Simulation summary

PBE gives CsRbBr2 (R-3m) a net magnetization of 0.00 Bohr magnetons per atom.
r2SCAN gives triclinic Ti₂Zr₂O₇ (No. 2) a net magnetization of 0.00 Bohr magnetons per atom.
HSEsol gives tetragonal Na₃K₅S₄ (No. 121) a net magnetization of 0.00 Bohr magnetons per atom.
r2SCAN predicts that orthorhombic MnSr₄O₅ (No. 47) (remark: the magnetic order is undecided) has a net magnetization of 0.00 Bohr magnetons per atom.
PBE gives orthorhombic MnRbO₂ (No. 62) a net magnetization of 0.00 Bohr magnetons per atom.
PBE gives orthorhombic CsIF₆ (No. 63) a net magnetization of 0.00 Bohr magnetons per atom.
r2SCAN+U+rVV10 predicts that monoclinic MnCuBr₄ (No. 10) (remark: the magnetic order is undecided) has a net magnetization of 0.00 Bohr magnetons per atom.
r2SCAN predicts that hexagonal MnKH₃ (No. 194) has a net magnetization of 0.76 Bohr magnetons per atom.
r2SCAN+rVV10 predicts that tetragonal SnLiTeI (No. 123) has a net magnetization of 0.00 Bohr magnetons per atom.
PBE predicts that cubic SnBeV₆ (No. 200) has a net magnetization of 0.27 Bohr magnetons per atom.
r2SCAN predicts that rhombohedral TaRbO₃ (No. 160) has a net magnetization of 0.00 Bohr magnetons per atom.
PBE gives trigonal FeMnNiF₆ (No. 149) a net magnetization of 0.78 Bohr magnetons per atom.